Simulation summary

formula, symmetry, functional, result
Y2Ru3Si, R-3m, r2SCAN meta-GGA, mean Bader basin volume (Y) 14.4 Å³; mean Bader basin volume (Ru) 19.9 Å³; mean Bader basin volume (Si) 15.4 Å³
ZnCoIrO6, P-31c, r2SCAN+U, states at the Fermi level per eV per atom of its element (Zn 3d) 0.051; states at the Fermi level per eV per atom of its element (Co 3d) 0.36; states at the Fermi level per eV per atom of its element (Ir 5d) 1.02; states at the Fermi level per eV per atom of its element (O 2p) 0.34